DFT results

When SrMg₂Bi₂ [P3̄m1, #164] is calculated with r2SCAN meta-GGA, the bulk modulus is 37 GPa.
When Mn₄Pd₃Pt [P4/mmm, #123] is calculated with GGA-PBEsol (remark: not the ground state), the density of states within about 0.2 eV of the Fermi level is 0.450 states/eV per atom and the largest spin moment on one atom is 3.955 μB.
We ran HSE06 hybrid DFT on Mg2Pt6B [Fm-3m] and found that its calculated band gap is 0.0 eV.
We ran PET-MAD-S 1.6 (machine-learned potential) on WTiZrSnS₈ [P1̄, #2] (remark: doubtful: the cell and its end members may not have kept one structure) and found that its energy of mixing from WTiSn2S8 and WTiZr2S8 in the C2/m structure is 1.991 meV/atom.